Cs2KMn3F12(111) surface (C2/c, no. 15) (outermost layer F (out of CsF2), subsurface F (out of CsF2) and 2 F, from the bulk band edges) was studied in HSE06, where its IP equals 7.64 eV.
NaFe(SO4)F·2H2O(001) surface (P21/m, no. 11) (outermost layer O, subsurface O and 2 H, from the bulk band edges) was studied in r2SCAN+U, where its IP equals 5.62 eV.